Calculated properties

| Crystal | Symmetry | Theory | Remark | Result |
|---|---|---|---|---|
| Sr-Pd-Cu-Ga compound SrPdCu2Ga | Imm2, No. 44 | r2SCAN | - | electron occupation of the 4d subshell per palladium atom 9.5; palladium 4d band centre (filled states only, Fermi level at zero) -3.20 eV; electron occupation of the 3d subshell per copper atom 9.8; copper 3d band centre (filled states only, Fermi level at zero) -2.94 eV; electron occupation of the 4s subshell per gallium atom 1.4; gallium 4s band centre (filled states only, Fermi level at zero) -6.65 eV |
| Pd12Pt6Sn | R-3 | r2SCAN | - | net magnetization 0.20 μB/atom |
| potassium copper plutonium sulfide KCuPuS3 | Cmcm, No. 63 | r2SCAN | - | me* along a 4.2 mₑ; electron effective mass along the c axis 6.2 mₑ |
| barium aluminum bismuth arsenide Ba2AlBiAs | P2_1/m, No. 11 | r²SCAN+rVV10 | - | elastic stiffness constant C44 17.0 GPa; elastic stiffness constant C55 12.3 GPa; elastic stiffness constant C66 13.2 GPa; elastic stiffness constant C15 4.0 GPa; elastic stiffness constant C25 -3.0 GPa; elastic stiffness constant C35 3.5 GPa |
| sodium zirconium oxide Na4Zr5O12 | P-3m1, No. 164 | r2SCAN | - | electron occupation of the 4d subshell per zirconium atom 1.8; VBM-referenced center of mass of the occupied Zr 4d partial DOS -3.11 eV; electron occupation of the 2p subshell per oxygen atom 5.0; VBM-referenced center of mass of the occupied O 2p partial DOS -2.10 eV |
| double perovskite Na2LiAlH6 | - | r2SCAN | - | B/G ratio 1.18; vl 7.31 km/s; shear-wave speed cs 4.61 km/s; average elastic wave velocity vm 5.07 km/s; θ_Debye 708 K; minimum lattice thermal conductivity 2.0 W m⁻¹ K⁻¹ |
| Ag1 H1 P2 S6 | C2/c, No. 15 | r2SCAN | - | VBM-referenced center of mass of the occupied S 3p partial DOS -2.87 eV |
| ordered Mg0.5Zn0.5Se | P3m1, No. 156 | r²SCAN shifted to the HSE06 gap | - | long-wavelength refractive index 2.46; electronic dielectric constant 6.05; refractive index at 589 nm 2.64; birefringence Δn at long wavelengths 0.048; 589 nm birefringence 0.058; photon energy hν at the 1 per micron onset of direct absorption 2.38 eV |
| iron germanide Fe2Ge3 | P-4c2, No. 116 | HSE06 | HSE06's gap comes out well under the semilocal one, so its electrons may have settled in another state | computed band-gap energy 0.15 eV |
| Y2Sc3S7 | C2/m | r2SCAN | - | reflectance (λ = 450 nm) 25 %; reflectance (λ = 550 nm) 20 %; reflectance (λ = 633 nm) 16 %; reflectance (λ = 650 nm) 15 % |
| Cr2 Na2 S6 Si1 | C2/m, No. 12 | r2SCAN | - | atomic volume 18.9 Å³/atom |
| H6 La1 O6 P3 | P-1, No. 2 | r2SCAN | - | electron occupation of the 3p subshell per phosphorus atom 1.9; VBM-referenced center of mass of the occupied P 3p partial DOS -4.87 eV; electron occupation of the 2p subshell per oxygen atom 4.9; VBM-referenced center of mass of the occupied O 2p partial DOS -2.30 eV |
| MgIr2Zn3Si2 | P3m1 | r2SCAN | - | interband ε2 averaged over 800–2500 nm 9.2 |
| Br2 Cl4 Ta1 Tl2 | C2/m, No. 12 | r²SCAN+rVV10 | - | net magnetization 0.00 μB/atom |
| Ba(OH)Br·4H2O | P-1, No. 2 | r²SCAN+rVV10 | - | nearest-neighbour bond length d(O–H) 0.97 Å; nearest-neighbour bond length d(H–Br) 2.36 Å; nearest-neighbour bond length d(Ba–O) 2.74 Å |
| Sc-Pd-In compound Sc2Pd5In | Pbam, No. 55 | r2SCAN | - | nearest-neighbour bond length d(Sc–Pd) 2.71 Å; nearest-neighbour bond length d(Pd–In) 2.73 Å; minimum Pd–Pd interatomic distance 2.81 Å |